r2SCAN+SOC predicts that the (11$\bar{2}$0) Hf$_2$ZrNbN$_4$ surface (space group No. 187) (6.2 Å thick layer) (remark: doubtful: it includes the strain energy of another functional's geometry) has a surface energy of 2.42 J/m².
HISS predicts that the (11-20) surface of Sc4Ag2CuAl (space group R-3m) (4.7 Å film) (remark: doubtful: it includes the strain energy of another functional's geometry) has a surface energy of 1.34 J/m².
MACE-MPA-0 (machine-learned potential) gives the (110) Rb$_3$As$_2$ surface (space group No. 15) (12.6 Å thick layer) a surface energy of 0.18 J/m².
GGA-PBEsol predicts that the (11-20) surface of InAlNSb (space group P3m1) (3.9 Å film) has a surface energy of 0.25 J/m².
LDA predicts that the (110) surface of Ta2MoFe (space group Fm-3m) (8.8 Å film) (remark: doubtful: it includes the strain energy of another functional's geometry) has a surface energy of 3.06 J/m².
r2SCAN+SOC gives the (100) surface of Hf2Zn (space group I4/mmm) (9.6 Å film) (remark: doubtful: it includes the strain energy of another functional's geometry) a surface energy of 2.10 J/m².
HSE gives the (100) surface of Mo2CoB2 (space group Immm) (7.9 Å film) (remark: doubtful: it includes the strain energy of another functional's geometry) a surface energy of 4.12 J/m².
r2SCAN+rVV10 gives the (110) Hf$_2$Au$_3$Cu surface (space group No. 99) (9.8 Å thick layer) a surface energy of 1.53 J/m².
r²SCAN predicts that the (001) BaIn surface (space group No. 63) (5.5 Å thick layer) has a surface energy of 0.46 J/m².
PET-OMat-S (machine-learned potential) predicts that the (010) ordered Mg$_{0.4}$Zn$_{0.6}$S$_{0.2}$Se$_{0.8}$ surface (space group No. 44) (8.1 Å thick layer) has a surface energy of 0.38 J/m².
GGA-PBEsol predicts that the (110) Ta$_2$W$_2$VC$_5$ surface (space group No. 139) (6.5 Å thick layer) has a surface energy of 1.61 J/m².
WC predicts that the (100) surface of Co2N (space group Pnnm) (10.6 Å film) (remark: doubtful: it includes the strain energy of another functional's geometry) has a surface energy of 3.20 J/m².
r²SCAN predicts that the (11$\bar{2}$0) Hf$_4$C$_3$ surface (space group No. 166) (4.9 Å thick layer) has a surface energy of 3.23 J/m².
GGA-PBEsol predicts that the (101) Pd$_3$Al surface (space group No. 140) (8.9 Å thick layer) has a surface energy of 1.70 J/m².
PET-OMat-S (machine-learned potential) predicts that the (11$\bar{2}$0) CoPtNi$_3$ surface (space group No. 160) (3.9 Å thick layer) has a surface energy of 2.20 J/m².
GGA-PBEsol gives the (100) LaRhNiSi$_2$ surface (space group No. 129) (8.2 Å thick layer) a surface energy of 1.75 J/m².